Simulation summary

Q: What does HSE06 ΔSCF on r2SCAN+rVV10 geometries give for a C atom (in C12H34N4Zr; bonded to 3 H and N; C-N 1.45 Å) of reacted Zr(NEtMe)4 (turned into C12H34N4Zr (with H2 from the slab, on O)) on low-cristobalite SiO₂ (101) facet terminated by single silanols at 4.9/nm² (surface coverage 0.61 nm⁻²) (remark: its lab check passed, but had no case like this; other products may be lower)?
A: The core-level C 1s binding energy (from the vacuum level of the adsorbate-free surface, calibrated to one measured line) is 292.01 eV.